First-principles data

| compound | symmetry | case | functional | result |
|---|---|---|---|---|
| VCo | Pm-3m, No. 221 | - | WC | near-Fermi-level density of states (DOS, window half-width ≈ 0.2 eV) 1.058 states/eV per atom; average v_F 2.650 10⁵ m/s; spin polarization near the Fermi level 69.49 %; maximum local spin moment 1.183 Bohr magnetons |
| Ba3HfTi2O9 | Amm2, No. 38 | -0.75% biaxial strain in the (010) plane | PET-OMat-S (machine-learned potential) | volume per atom 13.9 Å³ per atom |
| CsTlRuF6 | F-43m, No. 216 | - | TM | near-Fermi-level density of states (DOS, window half-width ≈ 0.2 eV) 0.904 states/eV per atom; spin polarization near the Fermi level -100 %; maximum local spin moment 1.501 Bohr magnetons |
| Ca4Rh2Au2CN | I4/mmm | - | DFT (r2SCAN) | near-Fermi-level density of states (DOS, window half-width ≈ 0.2 eV) 0.257 states/eV per atom; arithmetic mean of the Voigt and Reuss shear moduli 42.20 GPa; Young's modulus E in the Hill approximation 108.3 GPa; elastic stiffness constant C11 111.1 GPa; elastic stiffness constant C12 51.83 GPa; elastic stiffness constant C13 41.52 GPa |
| WAl2Mo2C5 | R3m | - | DFT (r2SCAN) | crystallographic density D_x 8.041 g/cm3; mean NN distance 2.137 Å; unit cell dimension a 3.044 Å; c-axis lattice parameter 37.81 Å; ⟨d_NN⟩ (Al site, 6-fold coordination) 2.163 Å |
| LaAu4Zn3 | P4/mmm | - | DFT-PBEsol | near-Fermi-level density of states (DOS, window half-width ≈ 0.2 eV) 0.463 states/eV per atom |
| Li2InNiF8 | Cmmm, No. 65 | - | rev-vdW-DF2 | net spin moment 0.08 μB per atom |
| Mg2SnSiAs4 | I-42m, No. 121 | - | DFT (r2SCAN) | ΔH_f -0.38 eV atom⁻¹ |